PdCo7Si2Ge2 (Pm), neutral Co vacancy (site 2 of 7), 24-atom cell; HSE; DOS within ~0.4 eV of E_F: 0.205 states/eV per atom; spin polarization P close to the Fermi level: 7.56 %; total magnetic moment per cell: 16.77 Bohr magnetons; maximum site-projected spin moment: 1.877 Bohr magnetons
Pt3CuAl8 (C2/m); r²SCAN; DOS within ~0.4 eV of E_F: 0.353 states/eV per atom
IrPt2Al3 (I4/mmm), neutral Ir-on-Pt antisite (next to 8 Al and 4 Ir), 24-atom cell; optB88-vdW; DOS within ~0.4 eV of E_F: 0.223 states/eV per atom
Ti2MoP2 (P4/mbm, #127); r2SCAN-L; DOS within ~0.4 eV of E_F: 0.611 states/eV per atom
La2YGaN (P4/mmm), neutral Ga-on-La antisite, 30-atom cell; r2SCAN+SOC; DOS within ~0.4 eV of E_F: 0.563 states/eV per atom
Ta4Cr3 (Cmmm, #65), vanadium-on-tantalum substitution (15-fold site), substituted fraction x = 1/16; HSE; DOS within ~0.4 eV of E_F: 0.572 states/eV per atom
TaV2W3 (P4/mmm, #123), niobium-on-tungsten substitution (next to 8 V and 6 W), substituted fraction x = 1/12; r2SCAN-L; DOS within ~0.4 eV of E_F: 0.919 states/eV per atom
Y2Pd6P3 (P31m, #157), neutral antisite phosphorus on the palladium sublattice (10-fold site), 33-atom supercell; r²SCAN; DOS within ~0.4 eV of E_F: 0.396 states/eV per atom
Ta5W4Mo (P4/mmm), Hf substituting for Ta (site 3 of 3), 1 in 20; r²SCAN; DOS within ~0.4 eV of E_F: 0.779 states/eV per atom
yttrium tetraboride (P4/mbm, #127), nitrogen-on-boron substitution (site 1 of 3), substituted fraction x = 1/32; BEEF-vdW; DOS within ~0.4 eV of E_F: 0.133 states/eV per atom
Mg3Ag2Ga9 (Immm); rev-vdW-DF2; DOS within ~0.4 eV of E_F: 0.297 states/eV per atom
CaZn2AlSn (F222); rev-vdW-DF2 (remark: doubtful); DOS within ~0.4 eV of E_F: 0.269 states/eV per atom